First-principles data

[strained cells' levels (r2SCAN, without spin-orbit coupling)] TlW3Re3Se8 [R3], temperature: 900, bands: hse06, carriers: electrons, doping: 19: conduction-band deformation potential = 0.7 eV
[DFT-r2SCAN] Ag7AsSe2S4 [P213]: E_f = -0.15 eV/atom
[r2SCAN+rVV10, from the optical spectrum] Sr7LaSi16 [Cmmm]: plasma frequency of the Drude term = 4.76 eV
[r2SCANh] HgTi2O5 [P-1]: E_f = -2.57 eV/atom
[linear response in r2SCAN] LaB [Cmcm], spin-orbit: if heavy: electron-phonon coupling parameter λ_el-ph = 0.56
[DFT-r2SCAN] Li2In3Si2Sb [Imm2]: net spin moment = 0.00 μ_B/atom
[HSE06 with spin-orbit coupling where it matters, averaged at 300 K] GaCl [Fm-3m]: HSE06 mean hole effective mass m_h* = 0.37 m0
[DFT-r2SCAN] Ag5Zn3Al3 [R3m]: net spin moment = 0.00 μ_B/atom